Computed values

Compound, Symmetry, System, Method, Result
Li2 Mg1 S4 Si1, I-42m, -, N12, lowest optical phonon frequency at Γ (imaginary shown as negative) 119.5 cm^-1; average electronic part of the relative permittivity 4.003; static refractive index n(0) averaged over directions 2.001; linear birefringence (e-ray index minus o-ray index) -0.030
Ag9 Cu1, P4/m, -, EAM (force field), lowest optical phonon frequency at Γ (imaginary shown as negative) 81.28 cm^-1
Ti3Fe4Sn, P4/mmm, -, SevenNet-l3i5 (machine-learned potential), lowest optical phonon frequency at Γ (imaginary shown as negative) 76.65 cm^-1
As6 B1 In5, Pm, -, PET-OMAD-S (machine-learned potential), lowest optical phonon frequency at Γ (imaginary shown as negative) 33.63 cm^-1
Hg1 Ir7, Fm-3m, -, DFT-PBEsol, lowest optical phonon frequency at Γ (imaginary shown as negative) 59.15 cm^-1
Bi4 Cu1 In2 Pd1, P3m1, -, PET-OMat-S (machine-learned potential), lowest optical phonon frequency at Γ (imaginary shown as negative) 32.35 cm^-1
Co3 H8 O12 P2, P21/c, -, DFT-HSE06, lowest optical phonon frequency at Γ (imaginary shown as negative) 72.42 cm^-1
PbBi2O6, P-31m, -, WC, lowest optical phonon frequency at Γ (imaginary shown as negative) 69.58 cm^-1
Ni1 Pd4 Pt5, P4/mmm, -, PET-OMat-S (machine-learned potential), lowest optical phonon frequency at Γ (imaginary shown as negative) 33.27 cm^-1
As1 Li1 Se1 Te1, Cm, -, PET-OMat-S (machine-learned potential), lowest optical phonon frequency at Γ (imaginary shown as negative) 28.74 cm^-1
Co2 Ge2 Nb1, I4/mmm, -, PET-OMat-S (machine-learned potential), lowest optical phonon frequency at Γ (imaginary shown as negative) 116.6 cm^-1
Cd1 O4 Sc2, P-42m, -, MACE-MPA-0 (machine-learned potential), lowest optical phonon frequency at Γ (imaginary shown as negative) 99.87 cm^-1
Cs1 Na2 P1 Se4, I-42m, -, DFT-PBEsol, lowest optical phonon frequency at Γ (imaginary shown as negative) 27.76 cm^-1
Al1 La2 Pd4 Pt2, C2/m, -, PET-OMat-S (machine-learned potential), lowest optical phonon frequency at Γ (imaginary shown as negative) 47.01 cm^-1
ordered Mg0.625Cd0.375, Cmmm, -, MACE-MPA-0 (machine-learned potential), lowest optical phonon frequency at Γ (imaginary shown as negative) 43.73 cm^-1
B12 Zr1, Fm-3m, +2.4% (111) biaxial strain, CHGNet 0.3.0 (machine-learned potential), lowest optical phonon frequency at Γ (imaginary shown as negative) -99.28 cm^-1
Ca8Te3SeF8, C2/m, -, SevenNet-0 (machine-learned potential), lowest optical phonon frequency at Γ (imaginary shown as negative) 20.06 cm^-1
Al1 Li1 O4 Zn2, I-42m, -, DFT-PBEsol, lowest optical phonon frequency at Γ (imaginary shown as negative) 155.4 cm^-1; average electronic part of the relative permittivity 3.597; static refractive index n(0) averaged over directions 1.897; linear birefringence (e-ray index minus o-ray index) -0.003
C2F6Hg2O6S2, P-1, -, rVV10, lowest optical phonon frequency at Γ (imaginary shown as negative) 37.47 cm^-1
CaYPd2Sn2, P-3m1, -, DFT-HSE06, lowest optical phonon frequency at Γ (imaginary shown as negative) 71.39 cm^-1
ordered AgCl0.5I0.5, P3m1, -, DFT-PBEsol, lowest optical phonon frequency at Γ (imaginary shown as negative) 17.15 cm^-1
Cs1 S4 Tl1 Y2, P-6m2, -, PET-MAD-S 1.6 (machine-learned potential), lowest optical phonon frequency at Γ (imaginary shown as negative) 36.02 cm^-1
FePd2Ni, P2/m, -, DFT-PBEsol, lowest optical phonon frequency at Γ (imaginary shown as negative) 74.21 cm^-1
PbCrS2, P4/nmm, -, PET-OMat-S (machine-learned potential), lowest optical phonon frequency at Γ (imaginary shown as negative) -82.88 cm^-1
TaW8, I4/mmm, -, MACE-MPA-0 (machine-learned potential), lowest optical phonon frequency at Γ (imaginary shown as negative) 120.0 cm^-1
Cd1 Cl6 Rh1, R-3, -, SevenNet-0 (machine-learned potential), lowest optical phonon frequency at Γ (imaginary shown as negative) 48.83 cm^-1
Rh4As4Te3Se, R3, -, MACE-MPA-0 (machine-learned potential), lowest optical phonon frequency at Γ (imaginary shown as negative) 93.43 cm^-1
Ba4 Cl1 Sb1 Te2, I4/mmm, -, DFT-PBEsol, lowest optical phonon frequency at Γ (imaginary shown as negative) 33.02 cm^-1
C8H8BrNO2, P21, at 4 GPa, MACE-MPA-0+D3(BJ) (machine-learned potential), lowest optical phonon frequency at Γ (imaginary shown as negative) 18.64 cm^-1
Ge2 Mo1 Ti3, P-3m1, -, PET-OMat-S (machine-learned potential), lowest optical phonon frequency at Γ (imaginary shown as negative) 110.4 cm^-1
C1 F1 Sr1, C2/m, -, DFT-PBEsol, lowest optical phonon frequency at Γ (imaginary shown as negative) 78.23 cm^-1
Ce1 Cu2 Si2, I4/mmm, pressure: 12 GPa, DFT-r2SCAN, lowest optical phonon frequency at Γ (imaginary shown as negative) 98.48 cm^-1